Relaxed structures from a DFT study of the etch step HF(g) → F (on 1 Ge) + H (on 1 O) (HF splitting its H-F bond, starting over Ge and O) on bare rutile GeO2(110)

They can include metastable forms, forms that only their symmetry keeps from distorting, and reference structures, such as a clean host or a free molecule. Many lattices were held, and may come from another functional. Learned potentials proposed many of the starting structures, and made any amorphous part.

A slab (1 F, 48 Ge, 1 H and 96 O atoms), relaxed in r2SCAN+rVV10 with the first 72 atoms held:
146
Lattice="10.6193 0 0 3.3333 10.0826 0 0 0 27.5" pbc="T T F"
O 6.471 0.84 6
O 8.796 2.521 6
O 11.121 4.201 6
O 2.828 5.881 6
O 5.153 7.562 6
O 7.478 9.242 6
Ge 5.308 0 7.066
Ge 7.633 1.681 7.066
Ge 9.959 3.361 7.066
Ge 12.284 5.041 7.066
Ge 3.99 6.722 7.066
Ge 6.316 8.402 7.066
O 8.778 0.096 7.162
O 4.163 1.584 7.163
O 11.103 1.776 7.162
O 6.489 3.264 7.163
O 2.809 3.457 7.162
O 8.814 4.944 7.163
O 5.135 5.137 7.162
O 11.139 6.625 7.163
O 7.46 6.818 7.162
O 2.846 8.305 7.163
O 9.786 8.498 7.162
O 5.171 9.986 7.163
Ge 10.618 0 7.459
Ge 2.324 1.68 7.459
Ge 4.649 3.361 7.459
Ge 6.975 5.041 7.459
Ge 9.3 6.722 7.459
Ge 11.626 8.402 7.459
O 6.47 0.84 8.44
O 8.796 2.52 8.44
O 11.121 4.2 8.44
O 2.827 5.881 8.44
O 5.153 7.561 8.44
O 7.478 9.242 8.44
O 10.617 0 9.256
O 2.323 1.68 9.256
O 4.649 3.361 9.256
O 6.974 5.041 9.256
O 9.299 6.722 9.256
O 11.625 8.402 9.256
Ge 6.47 0.84 10.282
Ge 8.795 2.52 10.282
Ge 11.121 4.2 10.282
Ge 2.827 5.881 10.282
Ge 5.152 7.561 10.282
Ge 7.478 9.242 10.282
O 8.347 0.692 10.391
O 4.593 0.988 10.39
O 10.672 2.372 10.391
O 6.918 2.668 10.39
O 2.378 4.053 10.391
O 9.244 4.349 10.39
O 4.704 5.733 10.391
O 11.569 6.029 10.39
O 7.029 7.413 10.391
O 3.275 7.71 10.39
O 9.355 9.094 10.391
O 5.601 9.39 10.39
Ge 1.161 0.84 10.512
Ge 3.486 2.52 10.512
Ge 5.811 4.201 10.512
Ge 8.137 5.881 10.512
Ge 10.462 7.562 10.512
Ge 12.788 9.242 10.512
O 10.617 -0.001 11.677
O 2.323 1.68 11.677
O 4.649 3.36 11.677
O 6.974 5.041 11.677
O 9.3 6.721 11.677
O 11.625 8.402 11.677
O 2.827 5.883 12.245
O 7.476 9.242 12.245
O 6.48 0.864 12.253
O 8.79 2.529 12.272
O 11.095 4.198 12.253
O 5.15 7.566 12.25
Ge 5.315 0.008 13.396
Ge 12.274 5.037 13.396
Ge 3.984 6.727 13.417
Ge 6.312 8.409 13.417
O 8.744 0.143 13.54
O 4.195 1.534 13.534
Ge 7.653 1.694 13.473
O 11.07 1.823 13.54
Ge 9.939 3.345 13.473
O 2.768 3.509 13.512
O 5.099 5.196 13.533
O 11.177 6.578 13.534
O 7.416 6.87 13.533
O 2.882 8.254 13.542
O 9.75 8.554 13.511
O 5.208 9.935 13.542
Ge 2.32 1.683 13.647
O 6.519 3.229 13.568
Ge 4.639 3.363 13.613
O 8.838 4.905 13.567
Ge 6.97 5.047 13.633
Ge 9.301 6.732 13.612
Ge 11.624 8.406 13.647
Ge 10.614 0.004 13.652
O 6.456 0.818 14.658
O 8.801 2.514 14.746
O 11.147 4.208 14.658
O 2.834 5.877 14.671
O 5.154 7.56 14.676
O 7.48 9.235 14.671
O 2.321 1.686 15.496
O 4.587 3.387 15.455
O 6.94 5.089 15.524
O 9.294 6.789 15.455
O 11.621 8.406 15.496
O 3.334 10.079 15.498
Ge 6.452 0.849 16.45
Ge 11.12 4.221 16.45
Ge 2.831 5.887 16.469
Ge 5.147 7.571 16.471
Ge 7.472 9.241 16.469
O 6.876 2.637 16.618
O 9.288 4.38 16.617
O 8.26 0.733 16.743
Ge 8.781 2.542 16.717
O 10.662 2.468 16.744
Ge 5.753 4.15 16.739
Ge 8.204 5.922 16.739
O 11.608 5.997 16.75
O 4.613 0.942 16.751
O 2.343 4.121 16.784
O 4.694 5.78 16.789
O 6.989 7.438 16.789
O 3.318 7.654 16.782
O 9.303 9.15 16.784
O 5.642 9.334 16.783
Ge 1.135 0.874 16.868
Ge 3.457 2.513 16.875
Ge 10.479 7.587 16.875
Ge 12.765 9.278 16.868
O 10.597 0.029 17.936
O 4.652 3.367 17.912
O 7.006 4.998 17.947
O 9.294 6.721 17.912
O 2.317 1.673 17.953
O 11.636 8.405 17.953
F 8.631 2.751 18.473
H 7.475 4.349 18.512
